DFT results

[optB88-vdW//rev-vdW-DF2] CH2OH* → CHOH* + H*, Al/Cu-terminated θ-CuAl2(101) (remark: the same calculation in rev-vdW-DF2 missed its lab check): activation energy (E_a) relative to the adsorbed reactant state = 1.43 eV
[RPBE//rev-vdW-DF2] the reaction PtF4* → PtF3* + F* on Pt(111): activation energy (E_a) relative to the adsorbed reactant state = 0.68 eV